Computed values

Within optB86b-vdW, GeBrCl (Pmm2) is found to have a ΔEf of -0.6 eV per atom.

Within r2SCAN+rVV10, KB2PO6 (Cc) is found to have a ΔEf of -2.5 eV per atom.

Within r2SCAN, LiNi2ZnB2 (Amm2) is found to have a ΔEf of -0.2 eV per atom.

Within r2SCAN+rVV10, CeCl2F6 (Cm) is found to have a ΔEf of -2.4 eV per atom.

AsO2 (arsenic dioxide) (C2/c) was studied in r2SCAN, where its ΔEf equals -1.1 eV per atom. Experiment gives As2O4 (phase not stated) a formation enthalpy of -189.7 kcal/mol (298 K).

NaSi2BO6 (P43) was studied in PBEsol, where its ΔEf equals -2.6 eV per atom.

monoclinic cupric fluoride was studied in r2SCAN+rVV10, where its ΔEf equals -1.9 eV per atom. As measured, it has a formation enthalpy of -542.7 kJ/mol, or -1.875 eV/atom (298 K).

Within r2SCAN, BaPt (Pm-3m) is found to have a ΔEf of -0.8 eV per atom.

Within r2SCAN+rVV10, LaBiO2Te (C2/m) is found to have a ΔEf of -2.2 eV per atom.

RbCu2Si (P-6m2) was studied in r2SCAN, where its ΔEf equals 0.0 eV per atom.

Within vdW-DF3-opt2, Ca2IClF2 (P4mm) is found to have a ΔEf of -3.1 eV per atom.

Within r2SCAN, TaBeB (P-6m2) is found to have a ΔEf of -0.7 eV per atom.